formula & case & method & remark & binding energy against the free atom (positive if bound) [eV] \\
\hline
isolated Cu adatom on H-passivated Si(110) with one H per top-layer Si atom & unreacted with the surface & r2SCAN+rVV10 & this method missed its lab check & 1.79 \\
isolated Mo adatom on O-terminated TiN(111) (a full O monolayer in place of the next N layer) & unreacted with the surface & r2SCAN+rVV10 & this method missed its lab check; an idealized termination & 2.65 \\
Pt_1 on clean GaAs(110) & including any reaction with the surface & rev-vdW-DF2 & the same calculation in r2SCAN+rVV10 missed its lab check; it reacts with the surface, and a lower structure may well be missing; the program warned about an electronic state & 5.00 \\
single W adatom on α-cristobalite SiO2(101) with 4.9 Cl per nm² & unreacted with the surface & HSE06+D3(BJ)//r2SCAN+rVV10 & the same calculation in r2SCAN+rVV10 missed its lab check; rests on an intact structure that is metastable against reacting with the surface & 0.46 \\
single Ni adatom on 1L-WSe$_2$ & unreacted with the surface & rev-vdW-DF2 & the same calculation in r2SCAN+rVV10 missed its lab check; the program warned about an electronic state & 2.79 \\
single Al atom adsorbed on W(110) & unreacted with the surface & r2SCAN+rVV10 & this method missed its lab check & 4.28 \\
Pt/β-Si$_3$N$_4$(0001) (single adatom, clean surface) & unreacted with the surface & GGA-PBEsol & the same calculation in r2SCAN+rVV10 missed its lab check; the program warned about an electronic state; the surface is metastable, as it has a lower form & 6.09 \\
single Cu adatom on hydroxylated α-Al2O3(0001), with 15.3 bridging OH per nm² & unreacted with the surface & HSE06+D3(BJ)//r2SCAN+rVV10 & the same calculation in r2SCAN+rVV10 missed its lab check & 0.81 \\
Ru_1 on clean MgO(100) & unreacted with the surface & r2SCAN+rVV10 & this method missed its lab check & 1.33 \\
Sn_1 on clean GaN(10$\bar{1}$0) & unreacted with the surface & HSE06+D3(BJ)//r2SCAN+rVV10 & the same calculation in r2SCAN+rVV10 missed its lab check & 2.94 \\
single Cu adatom on bare wurtzite ZnO(10-10) & unreacted with the surface & rev-vdW-DF2 & the same calculation in r2SCAN+rVV10 missed its lab check & 1.79 \\
single Al adatom on monolayer h-BN & unreacted with the surface & HSE06+D3(BJ)//r2SCAN+rVV10 & the same calculation in r2SCAN+rVV10 missed its lab check & 0.43 \\
single Ni atom adsorbed on Al(111) & unreacted with the surface & r2SCAN+rVV10 & this method missed its lab check & 3.86 \\
a single Sb adatom on a free monolayer of MoS2, with one top S in 16 missing & unreacted with the surface & GGA-PBEsol & the same calculation in r2SCAN+rVV10 missed its lab check & 3.67 \\
W_1 on clean AlN(10$\bar{1}$0) & unreacted with the surface & r2SCAN+rVV10 & this method missed its lab check & 3.28 \\
single W atom adsorbed on Ru(0001) & unreacted with the surface & RPBE & the same calculation in r2SCAN+rVV10 missed its lab check & 6.31 \\
single Ag adatom on θ-TaN(0001), with a full layer of NH in the places of the next N & unreacted with the surface & r2SCAN+rVV10 & this method missed its lab check; the program warned about an electronic state; the slab's magnetism may be an artefact; an idealized termination & 0.53 \\
Au/β-Mo$_2$N(001) (single adatom, clean surface) & unreacted with the surface & GGA-PBEsol & the same calculation in r2SCAN+rVV10 missed its lab check & 3.97 \\
a single Mo adatom on monolayer WS2 & unreacted with the surface & r2SCAN+rVV10 & this method missed its lab check & 0.81 \\
a single Ru adatom on Si0.5Ge0.5(100)-(2×1), with one H on each dimer atom & including any reaction with the surface & HSE06+D3(BJ)//r2SCAN+rVV10 & the same calculation in r2SCAN+rVV10 missed its lab check; an atom lies within the surface; it reacts with the surface, and a lower structure may well be missing & 3.78 \\
one Ru atom on an otherwise adsorbate-free monoclinic ZrO$_2$($\bar{1}$11) slab & unreacted with the surface & rev-vdW-DF2 & the same calculation in r2SCAN+rVV10 missed its lab check; rests on an intact structure that is metastable against reacting with the surface & 3.14 \\
a single Cu adatom on bare tetragonal W2N(001), of the β-Mo2N type & unreacted with the surface & RPBE & the same calculation in r2SCAN+rVV10 missed its lab check; the surface is metastable, as it has a lower form & 2.90 \\
one Rh atom on an otherwise adsorbate-free monoclinic HfO$_2$($\bar{1}$11) slab & unreacted with the surface & HSE06+D3(BJ)//r2SCAN+rVV10 & the same calculation in r2SCAN+rVV10 missed its lab check; rests on an intact structure that is metastable against reacting with the surface & 2.34 \\